DFT results

crystal  symmetry  experiment  theory  Curie temperature [K]  mean field temperature [K]  Curie Weiss temperature [K]  magnon bandwidth [meV]  spin wave stiffness [meV Å²]  exchange stiffness [pJ/m]
La2CoMnO6  R-3  La2CoMnO6 (double perovskite, P21/c): Curie temperature = 230 K  r2SCAN+U  241  355  355  135  123  2.5